## near-interface Ga vacancy in an a-Al2O3/a-InGaZnO4 stack, 2.2 Å into the amorphous InGaZnO4 from interface 1
TASK results
remark: one site in one model; one charge is only metastable; the glass itself may hold the carrier; includes a wider rearrangement of the stack; the same calculation in HSE06 missed its lab check
ε(+3/+1) − E_VBM, a-InGaZnO4: -0.32 eV
ε(+2/+1) − E_VBM, a-InGaZnO4: -0.82 eV

## O vacancy with an extra NH near the interface between amorphous InGaZnO4 and its amorphous SiO2 overlayer (structural model 2), 0.5 Å into the amorphous InGaZnO4 from interface 1
TASK results
remark: one site in one model; the glass itself may hold the carrier; the passivant doesn't stay bonded at the defect; includes a wider rearrangement of the stack; an unsure charge correction; the same calculation in HSE06 missed its lab check
ε(+6/+5) − E_VBM, a-InGaZnO4: 0.10 eV
ε(+5/0) − E_VBM, a-InGaZnO4: 0.21 eV